crystal	method	remark	rate constant k$_{hop}$(400 °C) per path, easiest direction [s⁻¹]
single Nb adatom on the Al(111) surface	transition-state theory on r2SCAN+rVV10	this method missed its lab check on barriers; functionals disagree on its spin; only a scale, as the barrier is under 3 kT	1.9e+11